Computed values

Crystal & Space group & experiment & Theory & Remark & Result \\
\hline
Rh2O3(II)-type Fe2O3 & - & Fe2O3 (α, corundum, R-3c): ordered moment 5 μB (for Fe, approximate, neutron diffraction); Fe2O3 (γ, Fd-3m): saturation magnetisation 0.5 T (powder, single-domain recording particles) & r2SCAN+U+rVV10 & - & largest atomic moment 3.90 μB; magnetisation 0.00 T; lead of parallel spins over the best other order -220 meV per magnetic atom \\
Ba1 Cr1 S2 & P4/nmm & - & r2SCAN+rVV10 & - & largest atomic moment 3.28 μB; magnetisation 0.00 T; lead of parallel spins over the best other order -5 meV per magnetic atom \\
As1 Eu2 H2 & P-3m1 & - & r2SCAN meta-GGA & the magnetic order is undecided & largest atomic moment 6.45 μB; magnetisation 1.49 T; size of the spin polarisation at Fermi level 100 %; lead of parallel spins over the best other order 4 meV per magnetic atom \\
Ni1 S1 Zr2 & P21/m & - & r2SCAN meta-GGA & the magnetic order is undecided & largest atomic moment 0.16 μB; magnetisation 0.07 T; size of the spin polarisation at Fermi level 5 %; lead of parallel spins over the best other order 2 meV per magnetic atom \\
Ca1 Gd2 H6 & I4/mmm & - & r2SCAN meta-GGA & - & largest atomic moment 6.94 μB; magnetisation 1.53 T; size of the spin polarisation at Fermi level 18 %; lead of parallel spins over the best other order 2 meV per magnetic atom \\
Cl6 Co2 Fe1 & Pnnm & - & r2SCAN+U+rVV10 & - & largest atomic moment 3.60 μB; magnetisation 0.00 T; lead of parallel spins over the best other order -28 meV per magnetic atom \\
Cr1 F6 K2 Na1 & Fm-3m & - & r2SCAN+U & - & largest atomic moment 2.40 μB; magnetisation 0.25 T; lead of parallel spins over the best other order 0.0 meV per magnetic atom \\
Co1 Lu1 Si1 & P4/nmm & - & r2SCAN meta-GGA & - & largest atomic moment 0.06 μB; size of the spin polarisation at Fermi level 17 % \\
F1 O1 Ti1 & C2/m & - & r2SCAN meta-GGA & the magnetic order is undecided & largest atomic moment 0.27 μB; magnetisation 0.00 T; size of the spin polarisation at Fermi level 0.0 %; lead of parallel spins over the best other order -4 meV per magnetic atom \\
As3 Fe1 O6 & R3c & - & r2SCAN+U & the magnetic order is undecided & largest atomic moment 4.01 μB; magnetisation 0.00 T; lead of parallel spins over the best other order 0.0 meV per magnetic atom \\
Sc3Zr3N2S4 & P-6m2 & - & r2SCAN meta-GGA & the magnetic order is undecided & largest atomic moment 0.23 μB; magnetisation 0.00 T; size of the spin polarisation at Fermi level 0.0 % \\
F3 Li1 V1 & R-3c & - & GGA-PBE & - & largest atomic moment 2.26 μB; magnetisation 0.60 T; lead of parallel spins over the best other order 2 meV per magnetic atom \\